At the r2SCAN level, SrCaNF (space group R3m, No. 160) shows a largest longitudinal piezoelectric stress constant of 0.48 C m⁻², a maximum d33 over all directions of 16.7 pC/N, a max. shear d coefficient of 36.7 pC/N, a magnitude of the hydrostatic piezoelectric coefficient dh of 0.3 pC/N, a piezoelectric voltage constant g33 maximized over crystal orientation of 107 mV m/N and a square of the maximum thickness-mode electromechanical coupling factor of 1.2 %.
According to r2SCAN, MgTiNi2Sb2 (space group I-42d, No. 122) has a largest longitudinal piezoelectric stress constant of 0.18 C m⁻², a maximum d33 over all directions of 1.2 pC/N, a max. shear d coefficient of 2.2 pC/N, a magnitude of the hydrostatic piezoelectric coefficient dh of 0.0 pC/N, a piezoelectric voltage constant g33 maximized over crystal orientation of 5.4 mV m/N and a square of the maximum thickness-mode electromechanical coupling factor of 0.1 %.
At the r2SCAN+rVV10 and r2SCAN level, ordered W0.5Mo0.5Se0.5S1.5 (space group P-6m2, No. 187) shows a largest longitudinal piezoelectric stress constant of 0.09 C m⁻², a maximum d33 over all directions of 0.5 pC/N, a max. shear d coefficient of 1.0 pC/N, a magnitude of the hydrostatic piezoelectric coefficient dh of 0.0 pC/N, a piezoelectric voltage constant g33 maximized over crystal orientation of 3.9 mV m/N and a square of the maximum thickness-mode electromechanical coupling factor of 0.0 %.
At the r2SCAN+rVV10 and r2SCAN level, ZnBeTe2 (space group Pmn21) shows a largest longitudinal piezoelectric stress constant of 0.14 C m⁻², a maximum d33 over all directions of 1.8 pC/N, a max. shear d coefficient of 3.4 pC/N, a magnitude of the hydrostatic piezoelectric coefficient dh of 0.2 pC/N, a piezoelectric voltage constant g33 maximized over crystal orientation of 21.5 mV m/N and a square of the maximum thickness-mode electromechanical coupling factor of 0.2 %.
At the r2SCAN level, Ca2ZrSnO6 (space group R3) shows a largest longitudinal piezoelectric stress constant of 2.00 C m⁻², a maximum d33 over all directions of 13.4 pC/N, a max. shear d coefficient of 12.4 pC/N, a magnitude of the hydrostatic piezoelectric coefficient dh of 6.4 pC/N, a piezoelectric voltage constant g33 maximized over crystal orientation of 62.0 mV m/N and a square of the maximum thickness-mode electromechanical coupling factor of 9.4 %.
At the r2SCAN+rVV10 and r2SCAN level, InAsS4 (space group I-4, No. 82) shows a largest longitudinal piezoelectric stress constant of 0.14 C m⁻², a maximum d33 over all directions of 4.8 pC/N, a max. shear d coefficient of 22.9 pC/N, a magnitude of the hydrostatic piezoelectric coefficient dh of 0.0 pC/N, a piezoelectric voltage constant g33 maximized over crystal orientation of 58.0 mV m/N and a square of the maximum thickness-mode electromechanical coupling factor of 0.4 %.
At the r2SCAN+rVV10 and r2SCAN level, In3PS3 (space group Pmn21, No. 31) shows a largest longitudinal piezoelectric stress constant of 0.32 C m⁻², a maximum d33 over all directions of 8.5 pC/N, a max. shear d coefficient of 19.8 pC/N, a magnitude of the hydrostatic piezoelectric coefficient dh of 0.3 pC/N, a piezoelectric voltage constant g33 maximized over crystal orientation of 98.9 mV m/N and a square of the maximum thickness-mode electromechanical coupling factor of 2.0 %.
According to r2SCAN, CsNdP4O12 (space group P21, No. 4) has a largest longitudinal piezoelectric stress constant of 0.10 C m⁻², a maximum d33 over all directions of 1.6 pC/N, a max. shear d coefficient of 4.0 pC/N, a magnitude of the hydrostatic piezoelectric coefficient dh of 0.4 pC/N, a piezoelectric voltage constant g33 maximized over crystal orientation of 29.3 mV m/N and a square of the maximum thickness-mode electromechanical coupling factor of 0.2 %.
According to r2SCAN+rVV10 and r2SCAN, Ca2ZnSb2 (space group Cmc21, No. 36) has a largest longitudinal piezoelectric stress constant of 1.38 C m⁻², a maximum d33 over all directions of 65.7 pC/N, a max. shear d coefficient of 71.9 pC/N, a magnitude of the hydrostatic piezoelectric coefficient dh of 28.7 pC/N, a piezoelectric voltage constant g33 maximized over crystal orientation of 225 mV m/N and a square of the maximum thickness-mode electromechanical coupling factor of 22.2 %.
At the r2SCAN level, NaSbP2S6 (space group P21) shows a largest longitudinal piezoelectric stress constant of 0.52 C m⁻², a maximum d33 over all directions of 23.6 pC/N, a max. shear d coefficient of 23.4 pC/N, a magnitude of the hydrostatic piezoelectric coefficient dh of 23.3 pC/N, a piezoelectric voltage constant g33 maximized over crystal orientation of 194 mV m/N and a square of the maximum thickness-mode electromechanical coupling factor of 10.1 %.
According to r2SCAN, Hf2ZrGeO8 (space group I-42m) has a largest longitudinal piezoelectric stress constant of 2.50 C m⁻², a magnitude of the hydrostatic piezoelectric coefficient dh of 0.0 pC/N, a piezoelectric voltage constant g33 maximized over crystal orientation of 181 mV m/N, a square of the maximum thickness-mode electromechanical coupling factor of 10.0 %, a highest thickness-shear piezoelectric coupling K² of 78.2 % and a maximum e31,f of 8.42 C m⁻².
According to r2SCAN+rVV10 and r2SCAN, chalcopyrite InAlAs2 (space group I-42d) has a largest longitudinal piezoelectric stress constant of 0.03 C m⁻², a maximum d33 over all directions of 0.3 pC/N, a max. shear d coefficient of 0.9 pC/N, a magnitude of the hydrostatic piezoelectric coefficient dh of 0.0 pC/N, a piezoelectric voltage constant g33 maximized over crystal orientation of 2.7 mV m/N and a square of the maximum thickness-mode electromechanical coupling factor of 0.0 %.
According to r2SCAN, LiSrPO4 (space group P61, No. 169) has a largest longitudinal piezoelectric stress constant of 0.26 C m⁻², a maximum d33 over all directions of 2.1 pC/N, a max. shear d coefficient of 2.3 pC/N, a magnitude of the hydrostatic piezoelectric coefficient dh of 1.6 pC/N, a piezoelectric voltage constant g33 maximized over crystal orientation of 31.1 mV m/N and a square of the maximum thickness-mode electromechanical coupling factor of 0.7 %.
At the r2SCAN+U and HSE06 level, LiMnFeF6 (space group P321) shows a largest longitudinal piezoelectric stress constant of 0.04 C m⁻², a maximum d33 over all directions of 1.5 pC/N, a max. shear d coefficient of 6.6 pC/N, a magnitude of the hydrostatic piezoelectric coefficient dh of 0.0 pC/N, a piezoelectric voltage constant g33 maximized over crystal orientation of 19.8 mV m/N and a square of the maximum thickness-mode electromechanical coupling factor of 0.0 %.
At the r2SCAN+rVV10 and r2SCAN level, TeOF2 (space group P21, No. 4) shows a largest longitudinal piezoelectric stress constant of 0.58 C m⁻², a magnitude of the hydrostatic piezoelectric coefficient dh of 4.7 pC/N, a piezoelectric voltage constant g33 maximized over crystal orientation of 300 mV m/N, a square of the maximum thickness-mode electromechanical coupling factor of 6.6 %, a highest thickness-shear piezoelectric coupling K² of 26.8 % and a maximum e31,f of 1.01 C m⁻².
At the r2SCAN level, Sr2VO3(PO4) (space group Cm, No. 8) shows a largest longitudinal piezoelectric stress constant of 0.11 C m⁻², a magnitude of the hydrostatic piezoelectric coefficient dh of 1.8 pC/N, a square of the maximum thickness-mode electromechanical coupling factor of 0.2 %, a maximum e31,f of 0.16 C m⁻² and a maximum thin-film energy harvesting figure of merit of 0.41 GPa.
At the r2SCAN level, Sn3(PO4)F3 (space group R3, No. 146) shows a largest longitudinal piezoelectric stress constant of 1.19 C m⁻², a maximum d33 over all directions of 40.9 pC/N, a max. shear d coefficient of 79.9 pC/N, a magnitude of the hydrostatic piezoelectric coefficient dh of 22.0 pC/N, a piezoelectric voltage constant g33 maximized over crystal orientation of 220 mV m/N and a square of the maximum thickness-mode electromechanical coupling factor of 21.2 %.
According to r2SCAN, Cu2ZnSnS4 (space group I-42m, No. 121) has a largest longitudinal piezoelectric stress constant of 0.20 C m⁻², a maximum d33 over all directions of 2.3 pC/N, a max. shear d coefficient of 4.8 pC/N, a magnitude of the hydrostatic piezoelectric coefficient dh of 0.0 pC/N, a piezoelectric voltage constant g33 maximized over crystal orientation of 21.1 mV m/N and a square of the maximum thickness-mode electromechanical coupling factor of 0.3 %.
At the r2SCAN level, IrSiS (space group P21, No. 4) shows a largest longitudinal piezoelectric stress constant of 0.22 C m⁻², a maximum d33 over all directions of 0.7 pC/N, a max. shear d coefficient of 1.5 pC/N, a magnitude of the hydrostatic piezoelectric coefficient dh of 0.5 pC/N, a piezoelectric voltage constant g33 maximized over crystal orientation of 4.3 mV m/N and a square of the maximum thickness-mode electromechanical coupling factor of 0.1 %.
At the r2SCAN+rVV10 and r2SCAN level, Ag2HgSiTeS3 (space group Cm, No. 8) shows a largest longitudinal piezoelectric stress constant of 0.46 C m⁻², a maximum d33 over all directions of 11.4 pC/N, a max. shear d coefficient of 28.7 pC/N, a magnitude of the hydrostatic piezoelectric coefficient dh of 4.3 pC/N, a piezoelectric voltage constant g33 maximized over crystal orientation of 97.0 mV m/N and a square of the maximum thickness-mode electromechanical coupling factor of 2.0 %.
According to r2SCAN, ordered In0.75Al0.25N (space group Cm, No. 8) has a largest longitudinal piezoelectric stress constant of 1.05 C m⁻², a maximum d33 over all directions of 6.0 pC/N, a max. shear d coefficient of 9.6 pC/N, a magnitude of the hydrostatic piezoelectric coefficient dh of 0.4 pC/N, a piezoelectric voltage constant g33 maximized over crystal orientation of 50.8 mV m/N and a square of the maximum thickness-mode electromechanical coupling factor of 3.5 %.
According to r2SCAN, Sr2Al2GeO7 (space group P21, No. 4) has a largest longitudinal piezoelectric stress constant of 0.23 C m⁻², a maximum d33 over all directions of 2.5 pC/N, a max. shear d coefficient of 7.1 pC/N, a magnitude of the hydrostatic piezoelectric coefficient dh of 0.5 pC/N, a piezoelectric voltage constant g33 maximized over crystal orientation of 35.2 mV m/N and a square of the maximum thickness-mode electromechanical coupling factor of 0.4 %.
At the r2SCAN level, ordered ZnSe0.875S0.125 (space group F-43m, No. 216) shows a largest longitudinal piezoelectric stress constant of 0.02 C m⁻², a maximum d33 over all directions of 0.2 pC/N, a max. shear d coefficient of 0.3 pC/N, a magnitude of the hydrostatic piezoelectric coefficient dh of 0.0 pC/N, a piezoelectric voltage constant g33 maximized over crystal orientation of 2.3 mV m/N and a square of the maximum thickness-mode electromechanical coupling factor of 0.0 %.
According to r2SCAN, KZn4Sb3O12 (space group R3, No. 146) has a largest longitudinal piezoelectric stress constant of 0.44 C m⁻², a maximum d33 over all directions of 4.5 pC/N, a max. shear d coefficient of 9.0 pC/N, a magnitude of the hydrostatic piezoelectric coefficient dh of 0.3 pC/N, a piezoelectric voltage constant g33 maximized over crystal orientation of 54.7 mV m/N and a square of the maximum thickness-mode electromechanical coupling factor of 1.2 %.